formula, space group, functional, remark, result
monoclinic Fe(C4H8O2)Cl2·2H2O, "P21/c, monoclinic", the RPA on the spins' coupling (on r2SCAN+U's orbitals), too small to rank the orders, RPA energy difference ΔE = E(AFM) − E(FM) 0.0 meV per magnetic atom
antifluorite potassium oxide, "Fm-3m, cubic", DFT-r2SCAN, -, shear modulus μ 15 GPa; Young modulus 39 GPa
cubic Sr4Al6O12S, "I-43m, cubic", DFT-r2SCAN, -, shear modulus μ 33 GPa; Young modulus 87 GPa
2H-aluminum nitride, -, r2SCAN+rVV10, -, net magnetic moment μ 0.0 Bohr magnetons per atom